DFT results

| crystal | system | theory | remark | result |
|---|---|---|---|---|
| Ru (0001), bare | reaction HfCp(NMe2)3 → C11H22HfN3* + H* (by C-H scission; HfCp(NMe2)3 = (cyclopentadienyl)tris(dimethylamido)hafnium) at a full inhibitor layer of aniline (bound by aniline → C6H6N* + ½ H2; 1.9 per nm²), less one molecule per cell,, 10 Pa gas pressure, 1.57 nm² cell | transition-state theory on optB88-vdW//r2SCAN+rVV10 | not checked against measurements; with estimated vibrations | common logarithm of the net per-site reaction rate in s⁻¹ at 150 °C, competition from other reactions ignored 4.1; common logarithm of the net per-site reaction rate in s⁻¹ at 250 °C, competition from other reactions ignored 4.1; common logarithm of the net per-site reaction rate in s⁻¹ at 350 °C, competition from other reactions ignored 3.9 |
| a-Si3N4 with 4.3 NH2/nm² and 4.3 NH/nm² | reaction [C2F3O2]* + Mo(CO)6 → [C2F3O2]Mo(CO)5* + CO at a full inhibitor layer of CF3COOH (bound by CF3COOH + NH2* → C2O2F3* + NH3; 3.4 per nm²), less one molecule per cell,, 10 Pa gas pressure, 1.16 nm² cell | transition-state theory on r2SCAN+rVV10 | not checked against measurements; its edge-sharing tetrahedra may be unusually reactive; one patch of a glass that a learned potential made; the slab has a lower form; with estimated vibrations | common logarithm of the net per-site reaction rate in s⁻¹ at 150 °C, competition from other reactions ignored -9.8; common logarithm of the net per-site reaction rate in s⁻¹ at 250 °C, competition from other reactions ignored -7.9; common logarithm of the net per-site reaction rate in s⁻¹ at 350 °C, competition from other reactions ignored -6.5 |
| amorphous SiO2 with 4.1 OH/nm² | reaction O-H* + Hf(NMe2)4 → O-Hf(NMe2)3* + HNMe2 (Hf(NMe2)4 = tetrakis(dimethylamido)hafnium) at a full inhibitor layer of trimethoxy(propyl)silane (bound by Si(nPr)(OMe)3 + H* → SiC5H13O2* + CH4O; 2.8 per nm²), 10 Pa gas pressure, 1.45 nm² cell | transition-state theory on optB88-vdW//r2SCAN+rVV10 | not checked against measurements; from a constrained structure, not a true saddle; one patch of a glass that a learned potential made; the slab has a lower form; with estimated vibrations | common logarithm of the net per-site reaction rate in s⁻¹ at 150 °C, competition from other reactions ignored -24.9; common logarithm of the net per-site reaction rate in s⁻¹ at 250 °C, competition from other reactions ignored -21.2; common logarithm of the net per-site reaction rate in s⁻¹ at 350 °C, competition from other reactions ignored -18.6 |
| bare C54-TiSi2(001) | reaction MoO2Cl2 → MoO2Cl* + Cl* at a full inhibitor layer of pyridine (bound by pyridine → C5H4N* + H*; 3.8 per nm²), less one molecule per cell,, 1.57 nm² cell, gas at 10 Pa | transition-state theory on r2SCAN+rVV10 | not checked against measurements; from a constrained structure, not a true saddle; other bonds change too; the slab has a lower form; with estimated vibrations | common logarithm of the net per-site reaction rate in s⁻¹ at 250 °C, competition from other reactions ignored 4.2; common logarithm of the net per-site reaction rate in s⁻¹ at 400 °C, competition from other reactions ignored 4.2; common logarithm of the net per-site reaction rate in s⁻¹ at 550 °C, competition from other reactions ignored 4.1 |